DFT results

[HSE06 hybrid DFT] MgIrRhAl (F4̄3m): ΔEf = -0.96 eV/atom
[r2SCAN meta-GGA] CdGa4Sb4Se (R3m): lattice parameter a = 4.333 Å, lattice parameter c = 53.23 Å, density = 5.509 g/cm3, mean nearest-neighbor separation = 2.616 Å
[r2SCAN meta-GGA] Mg₂Hg₂SSe₃ (P3m1), -1% isotropic strain within the (101̄0) plane (remark: without LO-TO splitting): highest-frequency Γ mode without LO–TO splitting = 351 cm^-1
[r²SCAN+rVV10] Mn6N (P-31m), +1.6% biaxial strain in the (0001) plane: calculated band gap = 0.00 eV
[DFT-LDA] Ga₂Se₂Te (I4₁md), +3% isotropic strain within the (100) plane: strain energy per atom = 8.558 meV atom⁻¹, average in-plane normal stress (+ tensile, − compressive) = 1.602 GPa
[DFT (PBEsol)] Sr₂IrAgC (P4/mmm): DOS within ~0.2 eV of EF = 0.361 states/eV per atom, VRH shear modulus G = 36.27 GPa, Hill-averaged Young's modulus = 93.00 GPa, elastic stiffness coefficient c11 = 116.4 GPa, elastic stiffness coefficient c12 = 19.07 GPa, elastic stiffness coefficient c13 = 20.79 GPa
[rVV10] SiBr₄ (I4̄2m), at p = 1 GPa: lowest Γ-point phonon frequency excluding acoustic modes (imaginary reported as negative) = 54.21 cm^-1
[DFT (PBEsol)] CaGa₂O₄ (P2₁): average electron effective mass = 0.36 mₑ